{"formula": "Co (cobalt)", "sg": "Fm-3m", "case": "S interstitial (S_{i}), FM, at 1 bar S2, compound formation neglected", "xc": "RPBE", "remark": "not checked against measurements", "common logarithm of the equilibrium S-to-host atom ratio in solid solution at 100 °C": -24.6, "common logarithm of the equilibrium S-to-host atom ratio in solid solution at 400 °C": -16.0, "common logarithm of the equilibrium S-to-host atom ratio in solid solution at 800 °C": -11.9}
{"formula": "TiSi (titanium monosilicide)", "sg": "Pnma", "case": "S interstitial (S_{i}), at 1 bar S2, assuming no compound formation", "xc": "r2SCAN+rVV10 on rescaled r2SCAN geometries", "remark": "not checked against measurements", "common logarithm of the equilibrium S-to-host atom ratio in solid solution at 100 °C": -36.3, "common logarithm of the equilibrium S-to-host atom ratio in solid solution at 400 °C": -22.5, "common logarithm of the equilibrium S-to-host atom ratio in solid solution at 800 °C": -16.1}